Simulation summary

r²SCAN+rVV10 gives Co12 Mo2 Ta1 W1 [P-6m2] a density of states within about 0.4 eV of the Fermi level of 0.640 states/eV per atom, a spin polarisation near the Fermi level of -4.62 % and a largest spin moment on one atom of 0.726 μB.
DFT (LDA) gives the point defect Mg_Ga (next to 3 N) in As1 Ga4 N3 [Cm] (site fraction 1/16) a density of states within about 0.4 eV of the Fermi level of 0.063 states/eV per atom.
DFT-PBEsol gives Zr3MoAl2N2 [P3m1] a lowest optical phonon at the zone centre (negative if imaginary) of 77.49 cm⁻¹.
MEAM (force field) gives Co4 Cu1 (110) [I4/m] (11.7 Å thick film) a surface energy of 2.2 J/m².